Computed values

Cd4SSeTe2 in P3m1 (+2% uniaxial strain along [0001]) was studied in GGA-PBEsol, where its theoretical energy gap equals 0.0 eV.
Cr2AlVSe6 in No. 146 (on the lattice of Cr2AlNbSe6) was studied in GGA-PBEsol, where its theoretical energy gap equals 0.0 eV.
CrVTe$_{4}$ in P-6m2, hexagonal was studied in rev-vdW-DF2, where its theoretical energy gap equals 0.0 eV.
Within HSE, ordered Cd$_{0.5}$Zn$_{0.5}$Te$_{0.5}$Se$_{0.5}$ in I2$_{1}$2$_{1}$2$_{1}$, orthorhombic is found to have a theoretical energy gap of 1.6 eV.